- monoclinic C6H10S2 (P2_1/c, No. 14): r²SCAN+rVV10 shifted to the HSE06 gap refractive index at 589 nm (along b) 1.75, refractive index at 589 nm (perpendicular to the ab plane) 1.77, refractive index at 589 nm (along a) 1.92